Compound	Case	Method	Remark	Charge state stable for all Fermi levels in the Ge band gap [e]
near-interface O vacancy in GeO2/Ge(001)	2.5 Å into the amorphous GeO2 from interface 2, at a site bonded to 2 Ge	hybrid DFT (HSE06)	one site in one model; shallow levels aren't counted	0.00
triply Ge-backbonded Ge dangling-bond defect with additional H close to where HfO2 meets the (001) face of germanium	0.6 Å into the Ge from interface 2, the lower (001) face of Ge against HfO2	HISS	one site in one model; shallow levels aren't counted; a lower structure may be missing	0.00